Simulation summary

PET-OMat-S (machine-learned potential) run on Y4InN5 (R-3m) finished: Hill shear modulus = 96.79 GPa, Hill Young's modulus E_H = 240.0 GPa, C11 = 301.5 GPa, C12 = 90.15 GPa, C13 = 76.05 GPa, C33 = 297.5 GPa